Computed values

hexagonal Hf₄ZnSnN₂ (P-6m2); PBEsol; resistivity at 300 K: 29 μΩ cm